Q: What does DFT-PBE give for Nb2O10TaV (space group Pm)?
A: The mean atomic volume is 17 Å³ per atom.